Simulation summary

## KScO₂ in No. 141
LDA results
theoretical E_g^dir: 2.534 eV

## MgGeTi₂O₆ in No. 146
GLLB-SC results
remark: doubtful
electron effective mass: 2.70 m₀

## CoWP in No. 62, -1.5% biaxial strain in the (001) plane
GGA-PBE results
longest W bond length in the first coordination shell: 3.055 Å
lattice strain perpendicular to the (001) planes: 1.342 %

## NiCu in No. 187
GGA-PBE results
product of resistivity and electron mean free path along the c direction: 11.01 10⁻¹⁶ Ω m²